Calculations on La3Cu3Sb4 (I-43d) with HSEsol yield an E$_{onset}$ (α = 10 μm⁻¹) of 1.327 eV, a R(589 nm) of 53.82 %, a real part of the complex refractive index at 589 nm of 4.592, an extinction coefficient at 589 nm of 2.916, a real part of the complex refractive index at 193 nm of 1.175 and an extinction coefficient at 193 nm of 2.345.
With DFT-PBEsol, we obtain for Hf$_{4}$Ni$_{3}$ (P6/mmm, #191) a lowest optical-branch frequency at the BZ center (negative for an imaginary mode) of 80.24 1/cm.
With DFT-PBEsol, we obtain for KGaS$_{2}$ (I$\bar{4}$2d, #122) a volume per atom of 25 A^3/atom.
Calculations on PdNi$_{2}$In (I$\bar{4}$m2, #119) with rMS-RPBEl yield a volume per atom of 14 A^3/atom.
With rMS-RPBEl, we obtain for Na$_{2}$ScSbTe$_{4}$ (P2/m, #10) an enthalpy of formation of -0.9 eV/atom.
Calculations on Sc$_{3}$Co$_{2}$Ga (P4/mmm, #123) (spins alternating (100) planes) with BEEF-vdW yield a volume per atom of 17 A^3/atom.
With r2SCANh, we obtain for LiHg$_{2}$GaTe$_{4}$ (I$\bar{4}$2m, #121) a theoretical lowest direct bandgap of 1.256 eV.
With PBEsol+SOC, we obtain for LaFe$_{2}$Sn (P6$_{3}$/mmc, #194) a magnetic moment of 0.8 μB per atom.
Calculations on Cs2MnF6 (P-3m1) (+2% biaxial strain in the (0001) plane, other dimensions held) with DFT-r2SCAN yield a magnetic moment of 0.3 μB per atom.
Calculations on Co2AlInO8 (P-1) (on the lattice of Ir2AlInO8) with DFT-r2SCAN yield an average nearest-neighbor distance ⟨d$_{NN}$⟩ of 1.914 Å and a Co-site bond length averaged over the 6 nearest neighbours of 1.913 Å.
Calculations on MgYPd$_{4}$SnPb (C2/m, #12) with DFT-r2SCAN yield a d$_{min}$(Pd–first shell) of 2.645 Å and a d$_{max}$ from Pd to its first coordination shell of 3.562 Å.
With DFT-PBEsol, we obtain for ReAu3Cu (C2/c) a magnetic moment of 0.3 μB per atom.
With DFT-r2SCAN, we obtain for GaAl$_{2}$P$_{3}$ (P3m1, #156) (+1.6% uniaxial strain along [0001]) a mean transverse normal strain of -0.300 %.
Calculations on ZnTe with DFT-PBEsol yield a direction-averaged hole mass m$_{h}$ (harmonic mean) of 0.184 m0. In the lab, it shows a hole mass of 0.6 m_e (zincblende).
With HSE06+D3, we obtain for WSe$_{2}$ (P$\bar{6}$m2, #187) an electron effective mass of 0.53 m0.
With HISS, we obtain for C$_{13}$H$_{16}$Ru (P2$_{1}$2$_{1}$2$_{1}$, #19) (at 8 GPa) (remark: doubtful) a direction-averaged hole mass m$_{h}$ (harmonic mean) of 4.240 m0.